[r²SCAN] hexagonal WTe2 [P-6m2], 2D sheet, 1 layer: EA = 3.7 eV
[r2SCAN+rVV10] rocksalt PbPo, (110) surface plane, 7.0 Å film: work function Φ = 4.5 eV
[HSE] Co3Al2Si [P4/mmm]: calculated E_gap = 0.0 eV
[r²SCAN] tetragonal PdGa5 [I4/mcm], neutral Ga antisite on the Pd site, 24-atom cell, Pd-rich (remark: doubtful): E_form = 2.8 eV
[revTPSS] tetragonal Ti4Ru2NiPtBi4 [I-4]: calculated E_gap = 0.5 eV
[GGA-PBEsol] orthorhombic HfNi3 [Pmmn] (remark: doubtful: the average over energy may be far from the value at the Fermi level itself, and can even change the other way): mean density of states in a window of roughly ±0.4 eV centred on E_F = 0.641 states/eV per atom
[r2SCAN+SOC] MnP-type PdSi [Pnma], Ge substituting for Pd, 1 in 16 (remark: doubtful: it includes the strain energy of another functional's geometry): substitutional energy = 3.3 eV
[GGA-PBEsol] tetragonal Au2CuAg5 [I4/mmm]: mean density of states in a window of roughly ±0.4 eV centred on E_F = 0.275 states/eV per atom, G_Hill = 40.29 GPa, Hill Young's modulus E_H = 110.1 GPa, maximum zone-centre phonon frequency ω_max of the modelled cell = 193.5 cm⁻¹, mixing enthalpy with respect to Pm-3m AuCu3 and Pm-3m AuAg3 = 37.33 meV/atom, Poisson's ratio (Voigt–Reuss–Hill average) = 0.366
[r²SCAN] Pt5SiBi [P4/mmm], neutral Bi-on-Pt antisite (11-fold site), 28-atom cell, from the pure elements: E_form = 2.3 eV
[r2SCAN+SOC] tetragonal Ca5Ag [P4/mmm]: mean density of states in a window of roughly ±0.2 eV centred on E_F = 1.020 states/eV per atom
[r2SCAN+rVV10] SrMg2Sn2 [P4/nmm], (100) surface, 9.5 Å film: mean density of states in a window of roughly ±0.2 eV centred on E_F = 0.218 states/eV per atom
[r2SCAN+D3(BJ)] monoclinic LiAlP2S6 [C2/c], 2D sheet, 1 layer: ionization potential = 6.8 eV